Formula  Space group  Theory  Remark  E_mix (ref. Pb4SnSe3Te2 and Pb4SnSe3S2, both R3m) [meV per atom]
Sn2Pb8Se6Te3S  Pm  MN15  doubtful: it includes the strain energy of another functional's geometry  6.961